Calculated properties

Within r2SCAN+rVV10, an isolated Ag adatom on strained Al(111) (in-plane ε_xx = ε_yy = −3%) is found to have a nearest Al neighbor distance in the transition-state geometry of the most favorable hop of 2.53 Å, a vertical distance above the clean surface's outermost atom at the saddle of the minimum-barrier hop of 2.00 Å, a Bader charge at the transition state of the lowest-barrier hop of -0.73 e and an unsigned Hirshfeld spin moment of the adatom in the transition state for the easiest hop of 0.00 Bohr magnetons.